Crystal, System, Theory, Remark, ²⁷Al isotropic hyperfine coupling constant [MHz], Axial hyperfine coupling constant b of ²⁷Al with A∥ = a + 2b [MHz]
sapphire (Al2O3), "Cu_i, charge +2, spin 1/2, about Ci symmetry, nucleus: Al with 6 O at 1.81 to 1.99 Å and 1 Cu at 2.25 Å, 2.25 Å from the atom with the most spin, mean of 2 alike", HSE06, the isotropic part lacks core polarization, -5.75, 0.92